{"compound": "SnPdTe2S2", "space_group": "P2/m, no. 10", "method": "DFT (PBEsol)", "formation energy from the elements [eV/atom]": -0.24}